Calculated properties

DD-PBE0 on HSE06 geometries predicts that a Si-site vacancy (VSi) in β-Si3N4 (No. 176) (charge 0, spin 1, about Cs symmetry, nucleus: N with 2 Si at 1.70 to 1.71 Å, with the most spin, mean of 2 alike) has an isotropic ¹⁴N hfcc of 11.5 MHz, a nitrogen-14 anisotropic hyperfine parameter (A∥ − a)/2 of 18.6 MHz, an e²Qq/h (¹⁴N) of 5.70 MHz and a N↑ − N↓ in the atom's Voronoi cell of 0.820 electrons. optB88-vdW//rev-vdW-DF2 gives the reaction Rh(acac)(cod)* → Rh(cod)* + acac* on Rh(111) precovered with 1.3 acac per nm² (1.57 nm² cell, acac: acetylacetonate, cod: 1,5-cyclooctadiene) (remark: the same calculation in rev-vdW-DF2 missed its lab check on clean surfaces' barriers) an Ea from the adsorbed reactant of 0.40 eV and a transition-state energy relative to the gas-phase reactant of -2.14 eV. DFT (r2SCAN) predicts that brittle cleavage on a (111) plane containing an interstitial hydrogen layer in Ge (No. 227) (H sheet density 7.16 nm⁻² (1 per primitive in-plane cell), no net charge, cleaved between atomic layers 2.46 Å apart, then relaxed with H on the surface) has a vacuum work function (of the face with H) of 4.30 eV. CCSD(T)//ωB97X-D3(BJ) predicts that the Zn(CH2)(CH3) + CH4 abstraction channel of the gas-phase Zn(CH3)2 + CH3 reaction has a heat of reaction ΔH at 298 K of -17.0 kJ/mol. PBEsol + Kubo-Greenwood gives random vacancies on the Si sublattice of titanium silicide (TiSi2) (No. 63) (6.1 defects per 100 lattice sites, i.e. 9% of the Si sublattice, static lattice, directionally averaged) (remark: not checked against measurements) a residual (zero-temperature) resistivity of 179 uOhm cm and a specific residual resistivity of the defects ρ0/c of 30 μΩ cm per % of sites. B2GP-PLYP-D3(BJ)//ωB97X-D3(BJ) gives gaseous Mg(NCO)2 (name: bis(isocyanato)magnesium) (remark: not checked against measurements) a first vertical ionization energy of 10.59 eV, a first adiabatic ionization energy of 10.70 eV, an E(neutral) − E(anion) with both at the neutral equilibrium geometry of 0.53 eV, an adiabatic electron affinity of 1.28 eV and a vertical photodetachment energy of the anion of 2.14 eV. DFT-PBEsol gives polar orthorhombic (Pca21) Hf0.5Zr0.5O2 with La on 6.25% of the cation sites and Ta on 6.25% of the cation sites ((001) film at -2% biaxial strain, one quasi-random Hf14Zr14La2Ta2O64 cell, single domain, axis 1 the long one and 3 along the polarization as counted from fluorite) (remark: not checked against measurements) an elastic modulus C44 of 83 GPa, an elastic modulus C55 of 89 GPa and an elastic modulus C66 of 134 GPa. hybrid DFT (HSE06) gives ferroelectric Pca21-phase Hf0.25Zr0.75O2 with uncompensated V_O (6.25% of O sites) (cell and ions relaxed to zero stress, single Zr24Hf8O60 SQS cell) (remark: not checked against measurements) a computed electronic band gap (counting any defect levels) of 1.60 eV. r²SCAN+rVV10 gives H-covered AlN(10-10) at a coverage of 19.4 H atoms/nm², starting from the clean surface (0.93 nm^2 surface supercell) (remark: a rebuilt layer, which a real surface needn't reach) an average Bader atomic charge before the modification, for lifted surface N bonded to 2 of the added H of -2.42 e, an average Bader atomic charge after the modification, for lifted surface N bonded to 2 of the added H of -1.51 e, a mean bond length before surface treatment for the retained back bonds to aluminum of a lifted surface nitrogen atom binding 2 added H of 1.760 Å and a final mean length of the N–Al back bonds that survive modification, for surface N lifted and bonded to 2 added H of 1.874 Å. LAK on r²SCAN geometries predicts that an O atom (bonded to 3 In and 1 Zn; 3.49 Å from the defect) at an O vacancy (charge +2; the missing O was bonded to 4 In and 1 Zn; nearest metals Zn at 2.2 Å, In at 2.5 Å, In at 2.6 Å, In at 2.7 Å and In at 2.8 Å) in amorphous indium-zinc oxide (5:1 In:Zn) (remark: such values missed their lab check; a learned potential made the glass) has a nuclear quadrupole coupling constant C_Q of ¹⁷O of -3.02 MHz. DFT-PBEsol predicts that polar orthorhombic (Pca21) Hf0.5Zr0.5O2 with In on 18.8% of the cation sites and compensating vacancies on 4.69% of the O sites (cell and ions relaxed to zero stress, single Hf13Zr13In6O61 SQS cell) (remark: not checked against measurements; the polar phase is strongly distorted; a more distorted form of the stress-free polar phase is lower) has an average high-frequency dielectric constant ε∞ of 5.23. harmonic transition-state theory on optB88-vdW//rev-vdW-DF2 gives the reaction Ir(MeCp)(chd)* → Ir(cyclo[CH2CHCHCHCHCH])(MeCp)* + H* on Ir(111) precovered with 7.4 O per nm² (1.61 nm² cell, chd: 1,3-cyclohexadiene) (remark: the same calculation in rev-vdW-DF2 missed its lab check on clean surfaces' barriers; any barrier to entering the layer is left out; may be too fast, as any rise to the separated fragments isn't counted) a decadic logarithm of the reactive sticking coefficient at 300 °C in the absence of blocking by the layer of 0.0. r²SCAN (VASP) predicts that Fe_Ga at the (111) intrinsic stacking fault in gallium arsenide (GaAs) (No. 216) (defect charge of 0) (remark: not checked against measurements) has an E_seg at the site nearest the fault plane, negative for binding of -0.032 eV and a change in the fault energy per 1% of sites (of the Ga sites, estimated for a dilute random solution) of -0.8 mJ/m². PBEsol on rescaled r²SCAN geometries gives a free-standing 0.6 nm diameter [2-1-10] nanowire of WC (P-6m2) (8 atoms per repeat, as W4C4) a N(EF) of 0.681 states/(eV atom). transition-state theory on HSE06-D3(BJ)//r²SCAN+rVV10 predicts that the reaction PH3 → PH2* + H* (with the H going to the surface's O) on amorphous Al2O3 with 7.2 OH/nm² (in-plane cell area 1.11 nm², pressure of the gas 10 Pa) (remark: r2SCAN+rVV10 missed its lab check on sticking probabilities; includes a surface proton's move; one patch of a glass that a learned potential made; other bonds change too; the product can fall back, so it assumes a further step that takes 1 s; the slab has a lower form) has a log10 of the net rate per site in s⁻¹ at 150 °C, ignoring competing reactions of -12.8, a log10 of the net rate per site in s⁻¹ at 250 °C, ignoring competing reactions of -12.4, a log10 of the net rate per site in s⁻¹ at 350 °C, ignoring competing reactions of -12.1 and a log10 of the net rate per site in s⁻¹ at 450 °C, ignoring competing reactions of -11.9. scalar-relativistic PBE0 predicts that the cadmium–lanthanum neutral-atom pair in isolation (lowest-energy electronic solution found, head-on encounter, energy as ECM) (remark: not checked against measurements) has a minimum approach distance at an energy of 1 eV of 2.437 Å, a minimum approach distance at an energy of 3 eV of 2.209 Å, a minimum approach distance at an energy of 10 eV of 1.885 Å, a minimum approach distance at an energy of 30 eV of 1.569 Å, a minimum approach distance at an energy of 100 eV of 1.244 Å and a minimum approach distance at an energy of 300 eV of 0.989 Å. DFT (r2SCAN) predicts that an O atom (bonded to 1 In and 3 Zn; to 1 In and 4 Zn without the defect; 2.60 Å from the defect) at interstitial H (charge -1; as H on metal; nearest metals Zn at 1.6 Å, Zn at 1.7 Å, Zn at 2.6 Å, Zn at 2.6 Å and Zn at 2.8 Å) in amorphous In-Zn oxide (In:Zn = 1:3) (remark: not checked against measurements; a learned potential made the glass; usually not the lowest form at this charge; includes a lasting rearrangement of the glass; without the cell's charged background, about 0.2 eV higher per unit of positive charge; with the core hole its sign may differ) has an initial-state ΔBE(O 1s) vs. the O mean in the defect-free film of -0.44 eV and a change in the atom's initial-state O 1s binding energy on introducing the defect of 0.04 eV. rev-vdW-DF2//r²SCAN+rVV10 predicts that the etch step HF(g) → F (on 1 Ti) + H (on 1 O) (HF splitting its H-F bond, starting over Ti and O) on hydroxylated anatase TiO2(001) surface with 4.7 terminal OH per square nanometre (1.28 nm^2 surface supercell) (remark: not checked against measurements; other bonds change too) has a ΔE of the same dissociation (separated reactants → most stable product found, not necessarily bonded as written) of -0.58 eV. rev-vdW-DF2 gives an ordered monolayer of the silanetriol C12H28O3Si (O-H* + R-Si(OH)3 → O-Si(OH)2R* + H2O, R = dodecyl) on α-quartz SiO2(0001) slab with a geminal hydroxyl coverage of 9.7 OH/nm² (4.87 molecules per square nanometre, with 1 in the computational cell) (remark: this kind of calculation missed its lab check; the silanes aren't cross-linked; includes a rearrangement of the surface) a film thickness from the topmost atom of the uncoated substrate to the topmost atom of the monolayer, ignoring hydrogen of 14.5 Å. RPBE//rev-vdW-DF2 gives AlH(CH3)2F(ads) → AlH(CH3)F(ads) + CH3(ads) on Al3Ti(110) with Al termination (remark: this method puts whole depositions too far uphill) an energy change of the surface reaction, each species adsorbed on its own of 0.07 eV. r²SCAN+rVV10//rev-vdW-DF2 predicts that Ta(NH3)(ads) → Ta(NH2)(ads) + H(ads) on ε-TaN(10-11) (N termination) (remark: this method puts whole depositions too far uphill) has an energy change of the surface reaction, each species adsorbed on its own of -1.56 eV. B3LYP-D4/C-PCM predicts that the second transition state in the aqueous cleavage of the Si-O bond of Si(OH)2F-OSi(OH)3 (a cluster model of SiO2) by H2O2 (keeping its O-O bond) (3 further explicit waters, etchant at 1 mol/L, associative path; at this point: H transfer) has a d(Si–O) for the bond to the leaving group of 1.808 Å and an unsigned wavenumber of the imaginary mode of 517 1/cm. DFT (r2SCAN) gives intermetallic CaHgSn (No. 186) a lattice constant a of 4.833 Å and a unit-cell edge length c of 7.812 Å. r²SCAN on r²SCAN+rVV10 geometries predicts that reacted Cl2 (split into Cl (on In) and Cl (on P)) on bare InP(110) (coverage 0.68 per nm²) (remark: other products may be lower) has a ΔE_vac relative to the adsorbate-free surface of 0.42 eV. ωB97X-D3(BJ) predicts that the gas-phase oxygen atom transfer (OAT) reaction of VOCl3 with CO forming VCl3 and CO2 has a V–O interatomic distance for the bond that reacts in the first reactant of 1.53 Å, a Mayer bond index for the V-O bond that reacts in the first reactant of 2.27 and a first reactant's Hirshfeld charge on vanadium of 0.45 e. CCSD(T)//PBE0-D3(BJ) gives the gas-phase reaction BMe2(NiPr2) → BMe2(NHiPr) + propene (remark: not checked against measurements) a heat of reaction at 298 K (ΔH, negative if exothermic) of 50.0 kJ/mol. harmonic transition-state theory on rev-vdW-DF2 predicts that the reaction Ru(dmbd)* + O* → Ru* + CH3C(CH2)C(CH2)(CH3)O* on Ru(10-11) (dmbd: 2,3-dimethylbutadiene) (remark: this method missed its lab check on barriers; the saddle is only one stage's, and another may be higher; DFT didn't follow the whole path) has a log10 of the forward rate constant in site⁻¹ s⁻¹ at 200 °C and unit coverages of -16.2, a log10 of the forward rate constant in site⁻¹ s⁻¹ at 300 °C and unit coverages of -11.3, a log10 of the forward rate constant in site⁻¹ s⁻¹ at 400 °C and unit coverages of -7.9 and a log10 of the reverse rate coefficient in s⁻¹ per surface site at 300 °C, for unit coverages of the reacting species of -2.2. RPBE + defect scattering theory predicts that a C interstitial (C(i)) in platinum silicide (PtSi) (No. 62) (remark: not checked against measurements; the crystal distorts easily, so it may depend on the cell; a host atom left its site as it relaxed; may depend on the cell's size) has a Tr(Δρ0)/(3c) (c → 0) of 55.0 μΩ cm per at.%. HSE06 ΔSCF on r²SCAN+rVV10 geometries predicts that a Hf atom (in C9H24HfN3O3; bonded to 3 N, and to 2 O of the surface) of the adsorbed product of the step O-Hf(NEtMe)3* + O3 → O-Hf(NEtMe)2(NMeCHMe-OOOH)* (earlier: Hf(NEtMe)4 binds at O-H and loses NEtMe as HNEtMe) on hydroxylated m-HfO2(-111) slab with 2.3 singly coordinated and 2.3 bridge-bonded OH groups per nm² of surface (surface coverage 0.76 nm⁻²) (remark: its lab check passed, but had no case like this; its calibration, in a metal, may not carry over; the product may have lower forms; less sure for a transition metal in a compound) has a Hf 4f7/2 binding energy (referenced to the vacuum level of the adsorbate-free surface, calibrated to one measured line) of 20.82 eV. DFT (r2SCAN) gives polar orthorhombic (Pca21) Hf0.5Zr0.5O2 with Pb on 3.12% of the cation sites and compensating vacancies on 1.56% of the O sites (zero external stress, single Zr16Hf15PbO63 SQS cell, concerted ferroelectric switching by O migration across the cation layers via Pbcm) (remark: not checked against measurements) a ferroelectric switching barrier of 153.9 meV per formula unit, an end-point energy difference of the switching path (final minus initial) at fixed dopant arrangement of 1.1 meV per formula unit and a ferroelectric polarization Ps along c, half of the total reversal 2P_s of 66.8 μC/cm². CCSD(T)//ωB97X-D3(BJ) gives electron-impact cracking of RuOCl gas to RuCl⁺ + O + 2e⁻ (remark: not checked against measurements; some of this molecule's thresholds have a large triples correction; a ground state's spin is unsure) a thermochemical onset at 0 K of 12.93 eV. transition-state theory on ωB97M(2)//PBE0-D3(BJ) gives the gas-phase reaction Ge(OtBu)4 + HF → GeF(OtBu)3 + tBuOH (remark: not checked against measurements; the barrier from the reactants' complex may be much higher) a base-10 logarithm of the per-molecule reaction rate in s⁻¹ at 200 °C and p(co-reactant) = 100 Pa of -2.4, a base-10 logarithm of the per-molecule reaction rate in s⁻¹ at 300 °C and p(co-reactant) = 100 Pa of -1.5 and a base-10 logarithm of the per-molecule reaction rate in s⁻¹ at 400 °C and p(co-reactant) = 100 Pa of -0.9.